DFT results

With r2SCAN, we obtain for tetragonal ordered HfZn0.5Cd0.5 (P4/mmm) (lattice fixed to that of Hf2ZnIn) (remark: doubtful: two programs disagree under PBEsol) an out-of-plane (c-axis) ρλ product of 19.38 10⁻¹⁶ Ω m².
With PET-OMAD-S (machine-learned potential), we obtain for tetragonal Ta3Nb4 (I4/mmm) (biaxially strained by -2.4% in the (001) plane) (remark: without LO-TO splitting) a maximum zone-center phonon frequency (no LO-TO splitting) of 208 cm-1.
Calculations on hexagonal CsCdSb (P63/mmc) with TM yield an E_f of -0.4 eV/atom.
Calculations on tetragonal ZrIrCuZn (I-4m2) with PET-OMat-S (machine-learned potential) yield a volume of 16 Å^3/atom.
With AM05, we obtain for NaLiSrSiO4 (I-4) (-1% biaxial strain in the (001) plane) a total energy per atom referenced to zero strain of 1.077 meV/atom and a mean biaxial stress (tension positive) of -1.453 GPa.
With HSE06, we obtain for cubic Mg3Y (Pm-3m) an average DOS within approximately ±0.2 eV of the Fermi level of 0.579 states/eV per atom and a mean magnitude of the group velocity on the Fermi surface of 7.013 10⁵ m/s.
Calculations on CuNiBi2In8 (I4/mmm) with optPBE-vdW yield an average DOS within approximately ±0.4 eV of the Fermi level of 0.480 states/eV per atom and a mixing energy relative to NiBiIn4 and CuBiIn4 in the P4/mmm structure of 1.979 meV/atom.
Calculations on hexagonal Ta2VC (P63/mmc) (lattice fixed to that of Ta2AlC) with SevenNet-0 (machine-learned potential) yield a wavenumber of the lowest-lying optical phonon at the Brillouin zone centre (negative if imaginary) of 26.91 cm-1.
Calculations on rhombohedral BaSrPdMg (R3m) with HSE06 yield a calculated energy gap of 0.0 eV.
Calculations on CaSnF6 (P312) (at 8 GPa) with PBEsol yield a calculated direct gap Eg,dir of 5.605 eV.
Calculations on trigonal In2Al4P3Sb3 (P3m1) with PBEsol yield an orientationally averaged effective hole mass (harmonic average) of 0.189 m_0, a G_VRH of 31.39 GPa, a polycrystalline Young's modulus (Hill) of 80.44 GPa, an elastic stiffness coefficient c11 of 109.0 GPa and an elastic stiffness coefficient c12 of 39.82 GPa.
Calculations on Li2TeI6 (P-31m) with rVV10 yield a calculated energy gap of 1.4 eV.